crystal, space group, system, measured, theory, result
TiBaO3, "Amm2, orthorhombic", +2.4% biaxial strain in the (001) plane, "unstrained TiBaO3 (P4mm): smallest direct gap 3.05 eV (298 K, optical absorption)", GGA-PBEsol, calculated minimum vertical band gap 2.338 eV
ordered Cd0.5Zn0.5S, "R3m, rhombohedral", -, -, GGA-PBE, V/N 23.1 A^3/atom
Fe2P-type BaCl2, -, "-3% uniaxial strain along [0001], other dimensions held", -, GGA-PBEsol, strain energy 4.911 meV/atom; σ_uniaxial (tensile > 0) -1.739 GPa
AlGaInP3, "P3m1, trigonal", -, -, PET-OMat-S (machine-learned potential), bulk modulus B 71 GPa